| crystal | space group | functional | remark | hole effective mass (harmonic mean over directions) [m₀] |
|---|---|---|---|---|
| Sc4AlN5 | C2/m | GGA-PBE | doubtful: the gap is so narrow that the bands may be inverted | 0.393 |
| LuGaO3 | C2/m | GGA-PBEsol | doubtful | 1.152 |